Task: estimate the DFT-PBEsol result for D022 niobium trialuminide (+2% uniaxial strain along [110], other dimensions held) (remark: doubtful).
Answer: electron-phonon coupling strength λ 0.074 and mean free path le of conduction electrons at 300 K 40.50 nm

Task: estimate the DFT (LDA) result for Nowotny–Juza lithium zinc arsenide.
Answer: E_f -0.5 eV per atom

Q: What does DFT-PBE give for MoAg (P4/nmm)?
A: The density of states within about 0.2 eV of the Fermi energy is 0.844 states/eV per atom and the Fermi velocity averaged over the Fermi surface is 3.749 10⁵ m/s.

Task: estimate the DFT-PBEsol result for ZnSr₂N₂ (I4/mmm).
Answer: electron band mass 0.33 mₑ